formula, symmetry, functional, elastic stiffness coefficient c44 [GPa], VRH Poisson's ratio, longitudinal sound speed in the polycrystalline material [km s⁻¹], "speed of sound (shear waves, polycrystal) [km s⁻¹]", Debye temperature (elastic) [K]
ordered Sr0.5Ba0.5F2, P4/mmm, PET-MAD-S 1.6 (machine-learned potential), 32.23, 0.289, 4.841, 2.637, 334.4